Calculations on KZnP (space group P63/mmc) with HSE06 yield a calculated smallest direct gap of 1.67 eV and a calculated energy gap including spin-orbit interaction of 1.65 eV.
Calculations on monoclinic Sc4Pd2Zn5 (space group P2/m) with r²SCAN yield a worst-axis resistivity scaling figure of merit ρ_0 × λ of 21.8 ×10⁻¹⁶ Ω m².
With r²SCAN, we obtain for triclinic La20Cu9O40 (space group P-1) an electron mass 4° off the [110] direction of 2.9 mₑ and an electron mass 5° off the [101] direction of 4.5 mₑ.
Calculations on C10H4I2 (space group P21/c) with r²SCAN+rVV10 yield a 2p orbital population per C atom (occupied states) of 3.1, a 1s orbital population per H atom (occupied states) of 0.7, a centroid of the occupied H 1s PDOS (E_VBM = 0) of -5.90 eV, a 5p orbital population per I atom (occupied states) of 4.8 and a centroid of the occupied I 5p PDOS (E_VBM = 0) of -2.59 eV.
Calculations on tetragonal AgCuGa2Se4 (space group I-4) with r²SCAN shifted to the HSE06 gap yield an ordinary refractive index at 589 nm of 3.10 and a refractive index along the c axis at 589 nm of 3.00.
Calculations on CaLaBiFeO6 (space group Pc) with r²SCAN+U yield a logarithmic volume derivative of the magnetic moment of 0.11 and a modulus of hydrostatic compression of 148 GPa.
Calculations on tetragonal Hf2Pt9Au (space group P4/mmm) with r²SCAN yield an average volume per atom of 16.0 Å^3/atom.
Calculations on tetragonal BaAuZn2Ga (space group I4mm) with r²SCAN yield an intraband plasma frequency of 4.10 eV, an rms electron group velocity at E_F of 5.02 ×10⁵ m/s, a ρ_0 × λ of 19.5 ×10⁻¹⁶ Ω m², an ω_p,min of 4.01 eV, a plasma frequency along the direction where it is highest of 4.29 eV and a ρ_0λ along the best axis of 17.9 ×10⁻¹⁶ Ω m².